Crystal	System	Functional	Remark	Result
a-La$_2$O$_3$/a-SiO$_2$ interface with a nearby oxygen vacancy	at a depth of 4.6 Å in amorphous SiO$_2$ from interface 2, 2-fold coordinated by Si	HSE06	one site in one model; a metastable level; this method missed its lab check	trap energy E$_T$ − E$_V$ for the 0/-1 transition, with respect to the a-La$_2$O$_3$ valence band 4.67 eV; trap level (0/-1) below E$_C$ of a-La$_2$O$_3$ 0.06 eV; trap energy E$_T$ − E$_V$ for the 0/-1 transition, with respect to the a-SiO$_2$ valence band 6.88 eV; trap level (0/-1) below E$_C$ of a-SiO$_2$ 0.60 eV; trap energy E$_T$ − E$_V$ for the -1/-2 transition, with respect to the a-La$_2$O$_3$ valence band 4.43 eV; trap level (-1/-2) below E$_C$ of a-La$_2$O$_3$ 0.29 eV
V_O + 2 H near the a-La$_2$O$_3$/a-HfO$_2$ interface	0.5 Å deep in a-HfO$_2$, measured from interface 1	HSE06	one site in one model; a metastable level; its depth differs with its charge; this method missed its lab check	trap energy E$_T$ − E$_V$ for the +1/0 transition, with respect to the a-La$_2$O$_3$ valence band 1.98 eV